Simulation summary

With r²SCAN+rVV10, we obtain for Hf₆Zn₆N (hafnium zinc nitride) in No. 227 a modulus of rigidity of 71 GPa and a Young modulus of 180 GPa.

Calculations on the (010) surface plane of LiMg₃Zn intermetallic in No. 63 with RPBE yield a Cl adsorption energy (RPBE) of -1.79 eV.

Calculations on RbSbSe₂ in No. 2 with an optimally tuned hybrid with spin-orbit coupling yield a calculated band gap E_g of 2.58 eV.

With r²SCAN+rVV10, we obtain for the (112̄) surface plane of alpha-As₄S₄ a surface energy per unit area of 0.22 J/m2.

With HSE, we obtain for TiMnO₃-I a magnetic moment per atom of 0.00 μB per atom.

With r²SCAN, we obtain for the (100) surface plane of Ga₂Ti₂O₇ (gallium titanium oxide) in No. 10 a surface energy per unit area of 1.10 J/m2.

With r²SCAN+rVV10, we obtain for Li₂CsPSe₄ in No. 121 a calculated density of 3.77 g/cc, an energy relative to the most stable decomposition products of 45 meV atom⁻¹ and a cohesion energy of 3.23 eV per atom.

With RPBE, we obtain for TiW3 in Immm (remark: −1.04 eV on another face) a H adsorption energy (RPBE) of -0.75 eV.

With r²SCAN, we obtain for Ni₅Ir intermetallic in No. 12 a largest local moment of 0.91 Bohr magnetons, a saturation magnetisation μ_0M_s of 0.83 T, an absolute DOS spin polarization at E_F of 71 % and an energetic preference for ferromagnetism over the lowest-lying alternative ordering of 54 meV per magnetic atom.

Calculations on the (011̄8) surface plane of Ti₄C₃P in No. 166 with RPBE (remark: on (01−18), next to C and Ti) yield a dissociative adsorption barrier of gas-phase N₂ (RPBE) of 2.43 eV and a RPBE dissociative adsorption energy of N₂ (adjacent fragments) of 0.05 eV.

With r²SCAN+rVV10, we obtain for PbCdSbP in No. 9 a heat of formation of 0.06 eV per atom.

Calculations on the (211) surface plane of body-centered cubic Au with the study of adsorption in BEEF-vdW (on RPBE's structures) yield a BEEF-vdW uncertainty in the adsorption energy of COOH of 0.20 eV, a BEEF-vdW error estimate for the adsorption energy of COOH relative to that of HCOO of 0.14 eV and a BEEF-vdW uncertainty in the adsorption energy of HCOO of 0.22 eV.

With DD-r²SCANH with spin-orbit coupling, we obtain for Cd5Te4Se in P3m1 a bandgap difference (lowest direct − fundamental, DD-r2SCANH) of 0.00 eV.

With r²SCAN, we obtain for Nb3Ir5 in Amm2 a modulus of rigidity of 143 GPa and a Young modulus of 368 GPa.

Calculations on Bi₂O₂S in No. 58 with HSE yield a volume per atom of 17.9 Å3/atom.

With r²SCAN, we obtain for the (110) surface plane of Ca₅Ti₂N₆ (calcium titanium nitride) in No. 15 a surface energy per unit area of 1.23 J/m2.